Computed values

Crystal	Space group	Case	Theory	Remark	Result
As1 Bi1 La1 Mn1	I4/mmm, #139	-	PET-OMat-S (machine-learned potential)	-	volume 25.1 Å³ per atom
B2PAs	Pm	-	DFT (r2SCAN)	-	lattice constant a 5.708 Å; lattice constant b 3.295 Å; lattice constant c 8.071 Å; density 4.185 g/cm³; mean distance to the nearest neighbour 1.990 Å; β of the conventional cell 90.01 °
GaAlSb2	P-4m2	at 2 GPa	GLLB-SC	-	calculated band gap 0.84 eV
LaYF6	P2/m	-	PET-MAD-S 1.6 (machine-learned potential)	-	volume 16.2 Å³ per atom
ordered SbTe₀.₅Se₀.₅	P3m1, #156	-	rev-vdW-DF2	-	volume 30.0 Å³ per atom
Ga1 In1 N6 Sc4	C2/m, #12	-4.5% biaxial strain in the (001) plane	DFT (PBE)	doubtful	mean electron effective mass 0.45 electron masses
InAlO3	R3m	-	MACE-MPA-0+D3(BJ) (machine-learned potential)	without LO-TO splitting	highest zone-center phonon frequency 632 cm⁻¹
S1 Se1 Zr1	P3̄m1, #164	-	GFN1-xTB (tight binding)	doubtful: it relaxed to a cell whose proportions differ from the given one's by over 8%	volume 23.0 Å³ per atom